* CdZnS2 (P4/mmm), on the lattice of CdZnSe2: N12 mean density of states in a window of roughly ±0.2 eV centred on EF 0.253 states/eV per atom, mean magnitude of the group velocity on the Fermi surface 2.467 10⁵ m/s, GH 17.04 GPa, Young's modulus (Voigt–Reuss–Hill average) 44.72 GPa, elastic modulus C11 78.98 GPa, elastic modulus C12 4.15 GPa
* Zr2TiSi2 (P4/mbm): optB86b-vdW calculated bandgap 0.00 eV
* Pt7Ge2Si2 (P3m1), cell parameters taken from Ir7Ge2Si2: DFT-r2SCAN calculated bandgap 0.00 eV
* SnPt3S8 (P-3m1): r2SCAN+D3(BJ) mass density 6.781 g cm⁻³, average distance from each atom to its closest neighbor 2.430 Å, unit-cell parameter a 3.575 Å, unit-cell parameter c 21.25 Å, mean S-site bond distance (CN = 3) 2.431 Å
* Y2C3N6 (R-3c): DFT-HSE06 calculated bandgap 5.27 eV
* Rb2SeCl6 (Fm-3m): HSEsol calculated smallest direct gap 3.515 eV, harmonic mean of the directional hole effective masses 1.934 m0
* HfRe2S3Se2Te (Cm), -2.4% biaxial strain in (001), no Poisson relaxation: PBE0 (remark: doubtful: the step to a band edge, which was taken from another method's bands, may not hold here) calculated bandgap 1.68 eV
* BeP2 (P21/c): GLLB-SC (remark: doubtful) effective mass of electrons 0.47 m0
* Fe3CoMn2 (C2/m): HSEsol calculated bandgap 0.00 eV
* TaMo3Pt2Co2 (Fmm2): DFT-HSE06 calculated bandgap 0.00 eV
* Hf3NbCN3 (Amm2): DFT-PBEsol (remark: doubtful: two programs disagree under PBEsol) E_f -1.54 eV/atom
* Hf3Ta2AlC2 (P3m1): DFT (LDA) calculated bandgap 0.00 eV
* CrPt4 (I4/m): MS0 (remark: not the ground state) magnetic moment per atom 0.47 μ_B/atom
* Pt3AuSb8 (R-3): BEEF-vdW (remark: doubtful: it includes the strain energy of another functional's geometry) E_f -0.30 eV/atom
* In3AlSb2As2 (P3m1): optB86b-vdW average volume per atom 30.7 A^3/atom
* monoclinic NbTe2 (C2/m), +2.25% uniaxial deformation along [010]: SevenNet-l3i5 (machine-learned potential) strain energy 1.938 meV per atom, tension-positive uniaxial stress 0.969 GPa
* Ag3AlF8 (C222): AM05 (remark: doubtful: it includes the strain energy of another functional's geometry) E_f -1.79 eV/atom
* Sr2BiSbO4BrCl (Pm), at 8 GPa: DFT-HSE06 unit-cell parameter a 6.360 Å, b-axis length 4.122 Å, unit-cell parameter c 7.577 Å, mass density 5.921 g cm⁻³, average distance from each atom to its closest neighbor 2.263 Å, distance from chlorine to the closest atom in its first coordination shell 2.822 Å
* CoCu (R-3m), external pressure of 10 GPa: DFT (LDA) mean density of states in a window of roughly ±0.2 eV centred on EF 1.007 states/eV per atom, mean magnitude of the group velocity on the Fermi surface 3.409 10⁵ m/s, electron spin polarization in an energy window around EF -65.39 %, maximum site-projected spin moment 1.546 Bohr magnetons
* WCr2PtN (P4/mmm): DFT (LDA) calculated bandgap 0.00 eV
* CsScSSe (R3m): MS2 average volume per atom 27.5 A^3/atom
* CaY2ZrO6 (R3): SCAN+rVV10 calculated smallest direct gap 5.264 eV
* MgCd4Zn3Te8 (P3m1): DFT-HSE06 average volume per atom 32.7 A^3/atom
* Cu7Cd (Fm-3m), external pressure of 20 GPa: DFT-HSE06 mean density of states in a window of roughly ±0.2 eV centred on EF 0.213 states/eV per atom